Calculated properties

Calculations on SeS2 (space group P1) with r²SCAN+rVV10 yield a mean Bader basin volume V_Bader of Se of 30.2 Å³ and a mean Bader basin volume V_Bader of S of 25.8 Å³.